DFT results

Mo3VTe8 (space group Imm2), neutral Mo-on-Te antisite (site 3 of 4), 24-atom cell / rVV10 / density of states within about 0.4 eV of the Fermi energy: 0.533 states/eV per atom / spin polarization near EF: -9.21 % / total spin magnetic moment of the cell: 1.224 Bohr magnetons / maximum local spin moment: 0.639 Bohr magnetons
Ni₂CuTeS₅ (space group Cm, monoclinic) / DFT (LDA) / density of states within about 0.4 eV of the Fermi energy: 0.561 states/eV per atom
TiPt₂Al (space group P4/mmm, tetragonal), neutral Ti vacancy (V(Ti)), (001)-oriented, in-plane biaxial strain of -1%, supercell size 48 atoms / DFT-PBEsol / density of states within about 0.4 eV of the Fermi energy: 0.631 states/eV per atom
Hg₂MnTcF₁₂ (space group C2/m, monoclinic) / rev-vdW-DF2 (remark: doubtful: the cell isn't fully relaxed) / density of states within about 0.4 eV of the Fermi energy: 0.409 states/eV per atom / spin polarization near EF: -24.92 % / maximum local spin moment: 2.686 Bohr magnetons / ΔE_mix vs. C2/m HgTcF₆ and C2/m HgMnF₆: 3.653 meV atom⁻¹
Pt₂CuAl₃ (space group P4̄m2, tetragonal), Ga incorporated on the Al sublattice (Ga(Al)) (next to 4 Pt), 1-in-12 replacement / optPBE-vdW / density of states within about 0.4 eV of the Fermi energy: 0.384 states/eV per atom
La₂Pd₃NiGa₂ (space group P3m1, trigonal), Hf incorporated on the La sublattice (Hf(La)) (14-fold site), 1-in-8 replacement / DFT-HSE06 / density of states within about 0.4 eV of the Fermi energy: 0.453 states/eV per atom
Sn₃Si₄C₃ (space group P1, triclinic), neutral C vacancy (V(C)) (site 3 of 3), simulation box of 30 atoms / DFT (LDA) / density of states within about 0.4 eV of the Fermi energy: 0.200 states/eV per atom
Ca₂Pt₃ZnSi₄ (space group P4̄m2, tetragonal), neutral antisite Zn on the Si sublattice (Zn(Si)) (site 3 of 3), simulation box of 40 atoms / HSEsol / density of states within about 0.4 eV of the Fermi energy: 0.311 states/eV per atom